Calculated properties

[ωB97M-V//r²SCAN+rVV10] clean wurtzite ZnO(10-10) surface, reaction Zn* + 2 HCl(g) + CO(g) → Zn vacancy holding 2 H + ZnCl2(CO)(g) at a top Zn atom (originally bonded to 3 O), surface unit cell of 1.34 nm² (remark: not checked against measurements): energy of the overall reaction per atom removed = -1.38 eV
[r2SCAN] Al_Hf in a stack of (010)-oriented m-HfO2 between (111)-oriented Pt electrodes, in m-HfO2, 10.5 Å from the outermost atomic plane of the electrode at interface 2, coordinated by 7 O, 9.4×10¹³ cm⁻² (remark: one site in one model): stable charge state for EF at the electrode Fermi level = -1 e, number of electrons transferred from the defect to the electrode (Bader) = -0.38, Bader charge of the Al atom = 2.60 e, shortest bond distance from the Al atom, to a neighboring O = 1.85 Å
[r2SCAN] an N dangling bond (backed by three Ga) near the interface of Al2SiO5 on GaN(0001), 1.1 Å into the GaN from interface 2, the N face, (000-1), of GaN against Al2SiO5, total charge +1, reaction: among the atoms of N-H + H on an anion, a step that breaks N-H, Al-O, O-H, O-Al, Al-O and Al-O and forms N-H, Al-O, O-Al, Al-O, O-Al and O-H (remark: one path at one site in one model; an end point may not be fully relaxed; not checked against measurements): final-state energy minus the summed energies of the lone neutral dangling bond, gas-phase H2 and a hole at the GaN valence band edge = -4.57 eV
[transition-state theory on PBEsol with r²SCAN+rVV10's prefactor] lone Ta ad-atom on Ru(0001) (remark: the same calculation in r2SCAN+rVV10 missed its lab check on barriers): hopping rate per path in the easiest direction at 25 °C = 1900 s⁻¹, hopping rate per path in the easiest direction at 100 °C = 130000 s⁻¹, hopping rate per path in the easiest direction at 250 °C = 1.5e+07 s⁻¹, hopping rate per path in the easiest direction at 400 °C = 2.1e+08 s⁻¹
[r²SCAN with a full core hole] amorphous InGaZnO4 (a-InGaZnO4), O atom (of a hydroxyl; neighbours Ga at 2.02 Å (which has 5 O), In at 2.28 Å (6 O), In at 2.33 Å (5 O); H at 0.983 Å; 0.98 Å from the defect) at interstitial H (charge +1; as a hydroxyl; nearest metals In at 2.5 Å, In at 2.7 Å, In at 2.7 Å, Ga at 2.7 Å and Ga at 2.8 Å) (remark: such values missed their lab check; a learned potential made the glass): ΔE_onset (O K-edge XAS, relative to the same atom without the defect) = 1.93 eV, defect-induced shift of the same atom's O K-edge absorption centroid = 1.04 eV
[r2SCAN] amorphous In-Ga-Zn-O (In:Ga:Zn = 4:1:1), O atom (bonded to 2 In and 1 Ga; 3.63 Å from the defect) at interstitial H (charge -1; as a hydroxyl; nearest metals In at 2.4 Å, In at 2.5 Å, In at 2.8 Å, In at 2.9 Å and In at 2.9 Å) (remark: not checked against measurements; a learned potential made the glass; it may ionize in a larger cell; metals trap two of the electrons, and in HSE06 such forms are almost never as stable as charge +1; includes a lasting rearrangement of the glass; without the cell's charged background, about 0.2 eV higher per unit of positive charge; with the core hole its sign may differ): initial-state O 1s core-level binding energy shift relative to the O average in the defect-free film = 0.15 eV, initial-state contribution to the O 1s binding energy shift, referenced to the same atom with no defect present = -0.11 eV
[rev-vdW-DF2] a-SiO2 surface at a coverage of 4.1 OH/nm², band of the Si-O stretch of OH bonded to Si (mixed with the motion of the slab's own bonds; the lower in wavenumber of 2 such; one mode per cell) at the reacting site before the step O-H* + Si(nPr)Cl3 → O-Si(nPr)Cl2* + HCl, 1.5 nm² supercell (remark: such values missed their lab check in r2SCAN+rVV10; one small patch, and a learned potential made the glass; less sure, as it couples to atoms that were held): harmonic normal-mode frequency = 897 cm⁻¹
[ωB97M-V//ωB97X-D3(BJ)] gas-phase ion-pair dissociation e⁻ + BO(OH) → B(OH)⁺ + O⁻ + e⁻ (remark: not checked against measurements): Eth (thermochemical, 0 K) = 15.89 eV